DFT results

1. Mg6Ga5Bi (Cmmm): DFT (r2SCAN) shear modulus 15.1 GPa, Young's modulus 41.2 GPa, Poisson ratio 0.36, density 4.88 g/cm³, hydrostatic bulk modulus 50.5 GPa, universal anisotropy index 1.1
2. Zr2Ni3Rh3 (Pmmm): DFT (r2SCAN) shear modulus 101 GPa, Young's modulus 259 GPa, Poisson ratio 0.29, density 9.80 g/cm³, hydrostatic bulk modulus 202 GPa, universal anisotropy index 0.34
3. CaCu2Ga5 (Immm): DFT (r2SCAN) shear modulus 42.1 GPa, Young's modulus 107 GPa, Poisson ratio 0.27, density 6.29 g/cm³, hydrostatic bulk modulus 76.5 GPa, universal anisotropy index 0.19
4. TaW8 (I4/mmm): DFT (r2SCAN) shear modulus 149 GPa, Young's modulus 384 GPa, Poisson ratio 0.29, density 18.9 g/cm³, hydrostatic bulk modulus 306 GPa, universal anisotropy index 0.04
5. BaCoGa6 (P4/mmm): DFT (r2SCAN) shear modulus 36.3 GPa, Young's modulus 92.3 GPa, Poisson ratio 0.27, density 6.57 g/cm³, hydrostatic bulk modulus 66.6 GPa, universal anisotropy index 0.11
6. Sr8Cu3In4N5 (Immm): DFT (r2SCAN) shear modulus 29.3 GPa, Young's modulus 74.4 GPa, Poisson ratio 0.27, density 5.26 g/cm³, hydrostatic bulk modulus 53.6 GPa, universal anisotropy index 0.08; vs measured: density 5.26 g/cm³ (orthorhombic, single crystal, calculated from X-ray cell)
7. orthorhombic perovskite ScAlO3: DFT (r2SCAN) shear modulus 132 GPa, Young's modulus 331 GPa, Poisson ratio 0.26, density 4.29 g/cm³, hydrostatic bulk modulus 226 GPa, universal anisotropy index 0.18; vs measured: shear modulus 140 GPa (perovskite, isotropic aggregate), density 4.28 g/cm³ (perovskite), bulk modulus 232 GPa (orthorhombic perovskite, 298 K)
8. Cr6GaAs (R-3): DFT (r2SCAN) shear modulus 57.0 GPa, Young's modulus 141 GPa, Poisson ratio 0.23, density 6.52 g/cm³, hydrostatic bulk modulus 88.4 GPa, universal anisotropy index 0.35
9. CaLaMg2Au4 (R-3m): DFT (r2SCAN) shear modulus 25.5 GPa, Young's modulus 66.9 GPa, Poisson ratio 0.31, density 9.30 g/cm³, hydrostatic bulk modulus 56.1 GPa, universal anisotropy index 0.51
10. IrPdP (P4/nmm): DFT (r2SCAN) shear modulus 63.1 GPa, Young's modulus 170 GPa, Poisson ratio 0.35, density 12.3 g/cm³, hydrostatic bulk modulus 186 GPa, universal anisotropy index 1.7
11. Ca3Sc2(SeO3)6 (R-3c): DFT (r2SCAN) shear modulus 27.2 GPa, Young's modulus 69.4 GPa, Poisson ratio 0.28, density 3.75 g/cm³, hydrostatic bulk modulus 48.7 GPa, universal anisotropy index 0.97
12. YRh4Sn6 (I-42m): DFT (r2SCAN) shear modulus 54.5 GPa, Young's modulus 142 GPa, Poisson ratio 0.30, density 8.66 g/cm³, hydrostatic bulk modulus 120 GPa, universal anisotropy index 0.25
13. Y3CuSiSe7 (P63): DFT (r2SCAN) shear modulus 29.1 GPa, Young's modulus 75.1 GPa, Poisson ratio 0.29, density 5.45 g/cm³, hydrostatic bulk modulus 58.2 GPa, universal anisotropy index 0.63; vs measured: density 5.565 g/cm³ (hexagonal, calculated from X-ray cell)
14. TeO3 (C2/m): r2SCAN+rVV10 shear modulus 30.8 GPa, Young's modulus 79.0 GPa, Poisson ratio 0.28, density 5.39 g/cm³, hydrostatic bulk modulus 34.5 GPa, universal anisotropy index 5.9; vs measured: TeO3 (R-3c): density 5.07 g/cm³
15. Sc4Rh12P (Im-3m): DFT (r2SCAN) shear modulus 71.4 GPa, Young's modulus 192 GPa, Poisson ratio 0.34, density 9.44 g/cm³, hydrostatic bulk modulus 204 GPa, universal anisotropy index 0.08
16. Nd2Mo4O15 (P-1): DFT (r2SCAN) shear modulus 18.1 GPa, Young's modulus 48.4 GPa, Poisson ratio 0.34, density 4.67 g/cm³, hydrostatic bulk modulus 39.0 GPa, universal anisotropy index 4.6
17. C13H10ClNO3S (P-1): r2SCAN+rVV10 shear modulus 6.7 GPa, Young's modulus 17.3 GPa, Poisson ratio 0.29, density 1.65 g/cm³, hydrostatic bulk modulus 13.6 GPa, universal anisotropy index 0.85
18. BaPt4Al6 (P-6m2): DFT (r2SCAN) shear modulus 56.9 GPa, Young's modulus 150 GPa, Poisson ratio 0.31, density 9.28 g/cm³, hydrostatic bulk modulus 134 GPa, universal anisotropy index 0.02
19. Ti3Pt4Bi4 (I-42m): DFT (r2SCAN) shear modulus 39.1 GPa, Young's modulus 106 GPa, Poisson ratio 0.35, density 11.6 g/cm³, hydrostatic bulk modulus 116 GPa, universal anisotropy index 0.28
20. Ti4PN3 (P63/mmc): DFT (r2SCAN) shear modulus 169 GPa, Young's modulus 414 GPa, Poisson ratio 0.22, density 5.11 g/cm³, hydrostatic bulk modulus 247 GPa, universal anisotropy index 0.11
21. Na3Cd2SbO6 (C2/m): DFT (r2SCAN) shear modulus 49.9 GPa, Young's modulus 127 GPa, Poisson ratio 0.27, density 5.64 g/cm³, hydrostatic bulk modulus 89.9 GPa, universal anisotropy index 0.63
22. Sr2TaO3N (Cmcm): DFT (r2SCAN) shear modulus 77.5 GPa, Young's modulus 196 GPa, Poisson ratio 0.27, density 6.72 g/cm³, hydrostatic bulk modulus 139 GPa, universal anisotropy index 0.17
23. La2Mg3Zn3Ge3 (P-62m): DFT (r2SCAN) shear modulus 59.9 GPa, Young's modulus 141 GPa, Poisson ratio 0.17, density 5.57 g/cm³, hydrostatic bulk modulus 71.7 GPa, universal anisotropy index 0.02
24. Y6Sb5Te (C2/m): r2SCAN+rVV10 shear modulus 42.3 GPa, Young's modulus 105 GPa, Poisson ratio 0.24, density 5.96 g/cm³, hydrostatic bulk modulus 66.5 GPa, universal anisotropy index 1.1